First-principles data

compound & case & functional & remark & result \\
\hline
Si(100)-(2×1), with one H on each dimer atom & band of the scissor of CH2 bonded to two C (mixed with the antisymmetric deformation of CH3 bonded to O; one mode per cell) at the reacting site after the step Si-H* + Si(nPr)(OMe)3 → Si-Si(nPr)(OMe)2* + MeOH, 1.2 nm² cell & GGA-PBEsol & not checked against measurements; the product may have lower forms; rough, from few k-points & in-plane IR intensity per cell (x + y) 16 km/mol \\
amorphous SiO2 slab bearing 4.1 OH per square nanometer of surface & band of the Si-O stretch of OH bonded to Si (mixed with the motion of the slab's own bonds; the lower in wavenumber of 2 such; one mode per cell) at the reacting site after the step O-H* + SiMe2(NMe2)2 → O-SiMe(NMe2)2* + CH4, 1.5 nm² cell & r2SCAN+rVV10 & not checked against measurements; one small patch, and a learned potential made the glass; the product may have lower forms & IR band intensity per simulation cell (electric field along the surface normal) 4.7 km/mol \\